| Crystal | Space group | Method | Average Bader volume per Ti atom [Å3] | Average Bader volume per Sn atom [Å3] | Average Bader volume per Si atom [Å3] |
|---|---|---|---|---|---|
| Ti5SnSi2 | I4/mcm | DFT-r2SCAN | 12.4 | 28.8 | 21.1 |